splitting of surface-bound RuCl2(CO)3 into adsorbed RuCl(CO)3 and one chlorine adatom on the aluminum-terminated (100) face of RuAl precovered with 13.0 hydrogen atoms per square nanometer, slab area 1.07 × 10⁻¹⁴ cm² per cell | rev-vdW-DF2 (remark: the layer rearranges into a higher form than its reference, and a lower one may exist) | Ru-Cl separation at the saddle point for the dissociating bond: 3.95 Å | ν‡ (magnitude of the imaginary frequency, fixed slab): 25 cm-1 | net Bader charge of the adsorbate at the transition state: -2.72 e | ΔZPE‡ (forward): -0.03 eV
hydroxylated (101) face of α-cristobalite SiO2 with 4.9 OH nm⁻² present as single silanols, gain peak (mostly the O-H stretch of hydrogen-bonded OH bonded to Si) in the infrared difference spectrum (after less before, reacting groups only, field normal to the surface, 20 cm-1 line width) of the step O-Hf(OMe)3* → O-HfH(OMe)2* + H2C=O (earlier: Hf(OMe)4 monomer binds at O-H and loses OMe as MeOH), computational cell 1.6 nm² in area | r2SCAN+rVV10 (remark: not checked against measurements; the product may have lower forms) | IR intensity gain per cell, expressed as a single line of equal peak height: 280 km/mol
β-Si3N4(10-10) with 4.5 NH2/nm² and 4.5 NH/nm², band of the rock of CH3 bonded to Si (mixed with the antisymmetric Si-C stretch of CH3 bonded to Si; the 2nd highest in wavenumber of 3 such; 2 modes per cell) at the reacting site after the step N-H* + SiMe3(NMe2) → N-SiMe3* + HNMe2, computational cell 1.3 nm² in area | HSE06-D3(BJ) (remark: not checked against measurements; the product may have lower forms) | infrared band strength per cell for out-of-plane polarisation: 7.0 km/mol
bilayer of GaSe-type In2SSe (S-In-In-Se from the bottom) in AbbA BccB stacking, stacking order: bottom → top, anions: uppercase | rev-vdW-DF2 (remark: not checked against measurements) | out-of-plane potential difference (top minus bottom, in vacuum): 395.1 mV | interlayer C-mode frequency (rigid-layer approximation): 14.3 cm-1 | wavenumber of the rigid-layer breathing mode: 24.7 cm-1
single-layer AlInSSe2 with the α-In2Se3 structure, layer sequence Se–Al–S–In–Se from the bottom, polar phase with the 4-coordinated metal on the bottom, coherent switching at fixed cell from the state with the 4-fold metal below and 6-fold above, s: path length over all atoms | r2SCAN+rVV10 (remark: not checked against measurements) | ΔE at s = 2.34 Å: 340.1 meV per 5-atom cell | ΔE at s = 2.63 Å: 395.3 meV per 5-atom cell | ΔE at s = 3.03 Å: 418.6 meV per 5-atom cell | ΔE at s = 3.44 Å: 409.5 meV per 5-atom cell | ΔE at s = 3.82 Å: 392.6 meV per 5-atom cell | ΔE at s = 4.16 Å: 373.8 meV per 5-atom cell
wurtzite AlN with Be on 25% of the cation sites and Ge on 25% of the cation sites, stress-free, one quasi-random Al24Be12Ge12N48 cell, lowest unconstrained path found for polarization reversal in 48 formula units | r2SCAN (remark: not checked against measurements) | polarization switching barrier: 87.4 meV per formula unit
amorphous indium gallium oxide with an atomic In:Ga ratio of 2:1, In atom (bonded to 6 O; 3.97 Å from the defect) at interstitial H (charge +1; as a hydroxyl; nearest metals In at 2.6 Å, In at 2.8 Å, In at 2.8 Å, Ga at 3.3 Å and In at 3.6 Å) | r2SCAN (remark: not checked against measurements; a learned potential made the glass; without the cell's charged background, about 0.2 eV higher per unit of positive charge; with the core hole its sign may differ) | initial-state chemical shift of the In 1s binding energy from its mean in the defect-free film: -0.37 eV | initial-state contribution to the In 1s binding energy shift, referenced to the same atom with no defect present: -0.02 eV
c-boron nitride, C-Si pair (C_N–Si_B), charge +1, spin 1/2, about C3v symmetry, nucleus: N with 4 B at 1.56 Å, 4.24 Å from the atom with the most spin, mean of 3 alike | PBEsol on HSE06 geometries (remark: probably depends on the cell's size) | isotropic hyperfine parameter A_iso of ¹⁴N: 0.39 MHz | ¹⁴N dipolar HFCC A_dip (A∥ = A_iso + 2A_dip): 0.96 MHz | ¹⁴N nuclear quadrupole coupling constant: 0.14 MHz | net spin within the atom's Voronoi cell: 0.015 electrons
amorphous indium zinc oxide with an atomic In:Zn ratio of 1:1, Zn atom (bonded to 5 O; 3.72 Å from the defect) at an O vacancy (charge +2; the missing O was bonded to 3 In and 1 Zn; nearest metals In at 2.0 Å, Zn at 2.2 Å, In at 2.4 Å, In at 2.5 Å and In at 3.5 Å) | r2SCAN (remark: not checked against measurements; a learned potential made the glass; without the cell's charged background, about 0.2 eV higher per unit of positive charge; with the core hole its sign may differ) | initial-state chemical shift of the Zn 1s binding energy from its mean in the defect-free film: 0.28 eV | initial-state contribution to the Zn 1s binding energy shift, referenced to the same atom with no defect present: -0.05 eV
Mo in place of one Si atom 4.5 Å below the Mo/Si-terminated tetragonal MoSi2(110) surface | r2SCAN+rVV10 on rescaled rev-vdW-DF2 geometries (remark: the same calculation in rev-vdW-DF2 missed its lab check on pure metals) | substitution energy of Mo for Si relative to bulk Mo and bulk Si: 3.31 eV
gas-phase dissociative ionization e⁻ + Cr(CO)4(PMe3) → Cr(CO)3(PMe3) + CO⁺ + 2 e⁻ | r2SCAN-D4//ωB97X-D3(BJ) (remark: not checked against measurements) | 0 K thermochemical threshold energy: 15.82 eV
aluminum nitride (AlN), Zn-Zr pair (Zn_Al–Zr_Al), charge -1, spin 1/2, about Cs symmetry, nucleus: Al with 4 N at 1.82 to 1.90 Å, 3.14 Å from the atom with the most spin, mean of 2 alike | r2SCAN on HSE06 geometries | quadrupole coupling constant CQ(²⁷Al): 3.61 MHz | net spin within the atom's Voronoi cell: 0.006 electrons
heavily As-doped In2O3 (Ia-3) with 3.12% substitution on the In sublattice (9.5×10²⁰ cm⁻³), r2SCAN cell dimensions of the dopant-free crystal, periodic neutral dopants on 6-coordinate sites with O ligands, local point group 1, spin-orbit effects excluded | LAK on r2SCAN geometries (remark: not checked against measurements; another form is close in energy, and other methods may prefer it) | shift of the valence band maximum on doping, referenced to the host atomic cores: 0.001 eV | unfolded spectral weight of the valence band maximum: 91 % | As contribution to the valence band maximum: 0.1 %
the reaction Ru(acac)2(CO)2* → Ru(acac)2(CO)* + CO* on Ru(10-15) precovered with 5.9 Al per nm², 1.69 nm² cell, acac: acetylacetonate | r2SCAN+rVV10//rev-vdW-DF2 (remark: the same calculation in rev-vdW-DF2 missed its lab check on clean surfaces' barriers) | activation energy from the adsorbed reactant: 1.08 eV | transition-state energy relative to the gas-phase reactant: -4.00 eV
nickel monosilicide (NiSi) in Pnma, C-C pair (C off-centre on a vacant Ni site), MnP-type structure, 96-site supercell, pair separation 3.23 Å, lattice-site separation 3.34 Å, 1 common host neighbor, each C coordinated to 4 Si and 1 Ni | PBEsol on rescaled r2SCAN geometries (remark: not checked against measurements; may include binding to the vacancy beside C; the interaction reaches far, so further shells and periodic images may matter) | binding energy of the complex (positive if association is favoured): -0.100 eV
amorphous oxide with a metal composition of In:Ga:Zn = 5:1:3, O atom (bonded to 2 In and 2 Zn; 3.38 Å from the defect) at an O vacancy (charge 0; the missing O was bonded to 4 In; nearest metals In at 1.8 Å, In at 1.9 Å, In at 1.9 Å, In at 3.6 Å and In at 3.7 Å) | r2SCAN (remark: such values missed their lab check; a learned potential made the glass; the sign means little, as η is near 1) | ¹⁷O quadrupole coupling C_Q (eQV_zz/h): -1.33 MHz | electric-field-gradient (EFG) asymmetry η: 0.93